Computed values

Task: estimate the HSE result for minium (lead tetroxide).
Answer: calculated smallest direct gap 2.23 eV

Task: estimate the optB86b-vdW result for thorium sesquisulfide (Th<sub>2</sub>S<sub>3</sub>) in Pnma, no. 62.
Answer: magnetic moment per atom 0.00 μB/atom

Task: estimate the SCAN result for ilmenite magnesium metatitanate.
Answer: modulus of elasticity in shear (isotropic) 97.3 GPa, isotropic modulus of elasticity E 248 GPa, isotropic Poisson ratio ν 0.274, c<sub>11</sub> 351 GPa, c<sub>12</sub> 148 GPa and c<sub>13</sub> 94.8 GPa

Task: estimate the RPBE result for jadarite (NaLiHSiB<sub>3</sub>O<sub>8</sub>).
Answer: modulus of elasticity in shear (isotropic) 33.6 GPa, isotropic modulus of elasticity E 81.8 GPa, isotropic Poisson ratio ν 0.215, c<sub>11</sub> 116 GPa, c<sub>12</sub> 21.1 GPa and c<sub>13</sub> 9.1 GPa

Task: estimate the BEEF-vdW result for cubic tricobalt tetraoxide.
Answer: cell parameter a 8.163 Å
Experimentally, it has a = 8.084 Å (spinel).

Q: What does PBE0 give for rutile ferrous fluoride?
A: The cell parameter a is 4.720 Å and the unit-cell edge length c is 3.310 Å.
In experiments on it, a = 4.697, c = 3.309 Å (rutile).

Q: What does optB86b-vdW give for Be4B in P4/nmm?
A: The bulk modulus K is 138 GPa.
When Be4B (P4/nmm) is measured, the bulk modulus is 132 GPa (ceramic, contains BeO and BeB2 impurities, some porosity).

Task: estimate the PBE0 result for rutile TiO2 in P42/mnm (on the r2SCAN structure).
Answer: calculated smallest direct gap 4.14 eV
Experiment gives TiO2 (P42/mnm) a smallest direct gap of 3.2 eV (rutile).

Task: estimate the r²SCAN result for corundum-type rhodium sesquioxide.
Answer: calculated energy gap 0.98 eV
Measurements on it find a band gap of 1.4 eV (I).

Q: What does HSE06+D3 give for RbAuI<sub>3</sub> in C2/m, no. 12?
A: The heat of formation is -0.71 eV/atom.

Q: What does optB88-vdW give for spinel zinc manganite?
A: The heat of formation is -1.85 eV/atom.
Experiment gives it a formation enthalpy of -1337 kJ/mol (hetaerolite, 298.15 K).

Task: estimate the r2SCAN0 result for Pb<sub>5</sub>S<sub>2</sub>I<sub>6</sub> in C2/m, no. 12.
Answer: calculated smallest direct gap 3.39 eV
Experiment gives it an optical gap of 2.0 eV (single crystal, 298 K, approximate value, reflectance).